WC gives CaMgNb2P4 in P4/mmm (remark: doubtful: it includes the strain energy of another functional's geometry) a formation enthalpy of -0.7 eV atom⁻¹.
DFT (PBE) gives Al2LaO6Sb in R32 (remark: doubtful: it includes the strain energy of another functional's geometry) a formation enthalpy of -2.6 eV atom⁻¹.
DFT (PBEsol) predicts that AlGeNa3Se in Ima2 has a formation enthalpy of -0.5 eV atom⁻¹.
SCAN predicts that Mo2HfCN2 in I4/mmm (remark: doubtful: it includes the strain energy of another functional's geometry) has a formation enthalpy of -0.5 eV atom⁻¹.